When NbVCo10 [C2/m] is calculated with r²SCAN+rVV10 (remark: doubtful: it includes the strain energy of another functional's geometry), the energy of formation is 0.01 eV per atom.
We ran MACE-MPA-0 (machine-learned potential) on MgZrRu4 [F-43m, no. 216] and found that its energy of formation is -0.14 eV per atom.
We ran r²SCAN+rVV10 on SnGe3S4 [Pm, no. 6] and found that its energy of formation is -0.39 eV per atom.
We ran mBEEF on Sc6As3TeSe2 [C2/m, no. 12] and found that its energy of formation is -1.55 eV per atom.
We ran DFT (LDA) on Nb3Pd [Pm-3n, no. 223] and found that its energy of formation is -0.17 eV per atom.
When Ni2AuPb [P4/mmm, no. 123] is calculated with hybrid DFT (HSE06), the energy of formation is 0.12 eV per atom.
We ran DFT (r2SCAN) on RbLaO2 [P63/mmc] and found that its energy of formation is -2.83 eV per atom.
We ran DFT (r2SCAN) on MoFe4 [I4/m, no. 87] (remark: doubtful) and found that its energy of formation is 0.08 eV per atom.
We ran r²SCAN+SOC on La3Zn3SiGe2 [R32, no. 155] and found that its energy of formation is -0.77 eV per atom.
We ran hybrid DFT (HSE06) on Hf2Zr2O [P4/mmm, no. 123] (remark: doubtful: it includes the strain energy of another functional's geometry) and found that its energy of formation is -1.07 eV per atom.
We ran DFT (r2SCAN) on ZnSbSe [Pmn21, no. 31] and found that its energy of formation is -0.19 eV per atom.
When CdIn2SnAs4 [I-42m] is calculated with PET-OMAD-S (machine-learned potential), the energy of formation is -0.14 eV per atom.
When Cu2SiS3 [Imm2, no. 44] is calculated with DFT (r2SCAN), the energy of formation is -0.56 eV per atom.
When Cd4SrO5 [I4/m, no. 87] is calculated with SOGGA (remark: doubtful: it includes the strain energy of another functional's geometry), the energy of formation is -1.39 eV per atom.
We ran DFT (r2SCAN) on Mg2NBr [R3m, no. 160] and found that its energy of formation is -1.16 eV per atom.
When LaYGa2 [Amm2, no. 38] is calculated with DFT (LDA), the energy of formation is -0.64 eV per atom.
We ran PET-MAD-S 1.6 (machine-learned potential) on Zr2Al [I4/mcm, no. 140] and found that its energy of formation is -0.37 eV per atom.
We ran RPA@r²SCAN on ZrSe2 [R-3m, no. 166] and found that its energy of formation is -1.49 eV per atom.
We ran rSCAN on Sn5Ge4Si [R3m] and found that its energy of formation is 0.13 eV per atom.
We ran DFT (r2SCAN) on CuSnSb [P3m1, no. 156] and found that its energy of formation is 0.12 eV per atom.
When BaSrZn2Sn2 [P-3m1] is calculated with DFT-PBEsol, the energy of formation is -0.55 eV per atom.
We ran DFT (r2SCAN) on Ca5Te3SSe [Cm] and found that its energy of formation is -2.08 eV per atom.
When tetragonal InTe [I4/mcm] is calculated with rSCAN (remark: doubtful: it includes the strain energy of another functional's geometry), the energy of formation is -0.37 eV per atom. In experiments on it, the formation enthalpy is -17.2 kcal/mol (298 K).
We ran DFT-PBEsol on Ba2Au3Si [Pmm2, no. 25] and found that its energy of formation is -0.63 eV per atom.
When MgCd4Te3S2 [Cm, no. 8] is calculated with DFT-PBEsol, the energy of formation is -0.57 eV per atom.
When Au2In3Sn [R3m, no. 160] is calculated with DFT-PBEsol, the energy of formation is -0.23 eV per atom.
When SrYSi [P4/nmm, no. 129] is calculated with hybrid DFT (HSE06) (remark: doubtful: it includes the strain energy of another functional's geometry), the energy of formation is -0.45 eV per atom.
When SnTiO3 [P21/m] is calculated with DFT (LDA) (remark: doubtful: it includes the strain energy of another functional's geometry), the energy of formation is -2.61 eV per atom.
When Cd2ZnS3 [Imm2, no. 44] is calculated with DFT-PBEsol, the energy of formation is -0.68 eV per atom.
We ran vdW-DF-cx on BaIr2Sn2 [I4/mmm] (remark: doubtful: it includes the strain energy of another functional's geometry) and found that its energy of formation is -0.43 eV per atom.
When Zr5VAu2 [P-4m2, no. 115] is calculated with SCAN+rVV10 (remark: not the ground state; doubtful: it includes the strain energy of another functional's geometry), the energy of formation is -0.47 eV per atom.
When BaIrPdO6 [P312] is calculated with BLYP (remark: doubtful: it includes the strain energy of another functional's geometry), the energy of formation is -1.22 eV per atom.